Computed values

| Compound | Space group | Theory | Highest spin magnetic moment among all atomic sites [Bohr magnetons] |
|---|---|---|---|
| Sn2CoSrO6 | C2/c | PBE+U | 2.710 |